HSE06 on r²SCAN geometries predicts that an O atom (bonded to 4 In; to 3 In without the defect; 3.65 Å from the defect) at an O vacancy with one H 3.2 Å away (charge -1; as H on metal; the missing O was bonded to 4 In; the metals nearest to the vacant site are In at 1.8 Å, In at 1.8 Å, In at 2.4 Å, In at 3.8 Å and In at 3.8 Å) in amorphous ternary oxide containing indium and gallium in a mole ratio of 3 to 1 (remark: such values missed their lab check; a learned potential made the glass; metals trap two of the electrons, and in HSE06 such forms are almost never as stable as charge +1) has an oxygen-17 quadrupolar coupling C_Q of -3.97 MHz. r²SCAN+rVV10 on r²SCAN geometries predicts that one impact of a neutral 25 eV Ar atom on hydroxylated monoclinic HfO2(-111), with 2.3 terminal OH and 2.3 bridging OH per nm² (incident along the normal, aimed at a point 0.1 Å from the highest Hf atom, on a line that passes 1.78 Å from O 0.7 Å below the top and 0.10 Å from Hf 1.7 Å below the top, slab at 0 K, at the moment of the greatest force on the projectile) (remark: not checked against measurements; one trajectory, not a mean) has a PE vs. resting slab + distant projectile of 20.16 eV. r²SCAN+rVV10 predicts that polar orthorhombic (Pca21) Hf0.5Zr0.5O2 with La on 6.25% of the cation sites and H on 3.12% of the anion sites (stress-free, one quasi-random Hf15Zr15La2O62H2 cell, lowest unconstrained path found for polarization reversal in 32 formula units) (remark: not checked against measurements) has an energy barrier to polarisation reversal, ΔE_b of 39.8 meV per formula unit. r2SCAN predicts that N on O's site in cubic La2O3 [Ia-3] (remark: this charge state isn't settled) has an on-site magnetic moment of N in the +4 charge state, integrated over the PAW sphere of 0.46 μ_B, an on-site magnetic moment of N in the +2 charge state, integrated over the PAW sphere of 0.47 μ_B and an on-site magnetic moment of N in the 0 charge state, integrated over the PAW sphere of 0.54 μ_B. r²SCAN with HSE06 band edges + a polaron self-interaction correction gives Ca_Hf in HfZrO4 [P-1] (atomically ordered alloy) (remark: a charge may not be stable; the host's gap may be too narrow; the carriers probably lie mostly on the host's atoms) an acceptor level (-/0) above E_v of 1.08 eV, an acceptor level (-/0) below E_c of 4.30 eV, a double acceptor level (2-/-) above E_v of 1.11 eV and a double acceptor level (2-/-) below E_c of 4.27 eV. transition-state theory on r²SCAN+rVV10 predicts that the reaction Sb(CH3)3(g) → Sb(CH3)2* + CH3* (dissociative adsorption; the two halves go to facing atoms of two dimer rows) at whichever two nearby dimer atoms give the lowest path (bare Ge and bare Ge) on clean Ge(001)-2×1 (2.56 nm² cell) (remark: this method missed its lab check on barriers) has a log10 k (s⁻¹) for barrier crossing from the adsorbed state, 300 °C of 2.4, a log10 k (s⁻¹) for barrier crossing from the adsorbed state, 400 °C of 3.9 and a log10 k (s⁻¹) for barrier crossing from the adsorbed state, 500 °C of 4.9. r2SCAN predicts that substitutional Cu solute on the Hf site at the (0001) deformation fault (I2) in hexagonal Hf [P6_3/mmc] (remark: not checked against measurements) has an E_seg at the site nearest the fault plane, negative for binding of -0.136 eV and a ΔE_seg (most favorable site near the fault, negative = segregation favored) of -0.172 eV. ωB97X-D3(BJ) predicts that gaseous Mg(EtCp)(OH) (name: (ethylcyclopentadienyl)(hydroxo)magnesium) has a shortest centre–ligand Mg–C bond distance of 2.291 Å, a longest Mg–C distance from the central atom to a ligand of 2.302 Å, a Mg–O interatomic distance of 1.781 Å and a EtCp-Mg-O angle of 175 degrees. r²SCAN+rVV10 predicts that a near-interface Si dangling bond backed by three Si, HfO2 on Si(001) (0.7 Å into the Si from interface 2, the lower (001) face of Si against HfO2, total charge 0, reaction: Si• + H2S → Si-SH + H) (remark: one path at one site in one model; the released atom ends up bonded, not free; the reactants have a lower arrangement; not checked against measurements) has an E_IS − E(DB⁰) − E(H2S, gas) of -0.19 eV. LDA on r²SCAN+rVV10 geometries predicts that a shorted capacitor of wurtzite Al0.75Y0.25N (0001) between Zr(0001) electrodes (8 cation planes thick, ordered alloy with zigzag chains of the rarer cation, hcp Zr strained to fit the film, single domain) (remark: the same calculation in r2SCAN+rVV10 missed its lab check; an interface reacted; a band edge is near the Fermi level in r2SCAN+rVV10, so carriers may spill into the film; includes any change in the interface's bonding) has a Φ_n(P away from electrode) − Φ_n(P toward electrode) of -1.10 eV. rev-vdW-DF2 gives the band of the bend of OH bonded to Hf and Si (the higher in wavenumber of 2 such; one mode per cell) at the reacting site before the step Hf-O-H* + SiMe3(NMe2) → Hf-O-SiMe3* + HNMe2 (earlier: HfCl4 binds at O-H and loses Cl as HCl, then H2O replaces the grafted group's Cl with OH, releasing HCl (three times)) on alpha-cristobalite SiO2 (101) surface carrying 4.9 × 10¹⁴ single silanols/cm² (1.6 nm² surface cell) (remark: not checked against measurements) an I_IR per cell (E ⊥ surface) of 0.1 km/mol. r2SCAN gives O at the (21-31) twin boundary in hcp Ru (Ru substitutional site, 0.6 Å off the boundary plane, 1 solute/0.93 nm²) (remark: this method missed its lab check; the solute relaxes over 1 Å off that site) a segregation energy relative to an interstitial site in bulk Ru (negative = favorable segregation) of -1.32 eV.